formula  symmetry  system  functional  remark  result
ZrHfCN  R3m, No. 160  S at the C position, 1 out of 7  DFT-PBE  doubtful: it includes the strain energy of another functional's geometry  ΔE_sub 0.4 eV
Al2In2PAs3  Cm, No. 8  (010) surface, 4.1-Å-thick slab  HSE06@PBE  -  IP 5.8 eV
Hf4CN  Cmmm, No. 65  -  SevenNet-l3i5 (machine-learned potential)  -  volume 16 Å³/atom
NiFeB2  Amm2, No. 38  neutral antisite Fe on the Ni sublattice, 24-atom simulation cell  DFT-PBE  doubtful  electronic density of states near the Fermi level (within about 0.4 eV) 0.438 states/eV per atom; DOS spin polarization near EF -7.65 %; net μ_spin per cell 5.17 Bohr magnetons; max. atomic spin moment ms 1.070 Bohr magnetons
NiZnRb2Cl6  P-3m1, No. 164  -  LDA (VWN)+U  -  total magnetic moment per atom 0.2 μ_B/atom
TiHfGe2Si2  C2, No. 5  -  RPBE  -  electronic density of states near the Fermi level (within about 0.2 eV) 0.347 states/eV per atom
PtCoFe  Imm2, No. 44  (100) surface, 5.3-Å-thick slab  DFT-PBEsol  -  total magnetic moment per atom 1.7 μ_B/atom
VTaF  Cm, No. 8  (010) surface, 7.6-Å-thick slab  DFT-PBEsol  -  workfunction 3.4 eV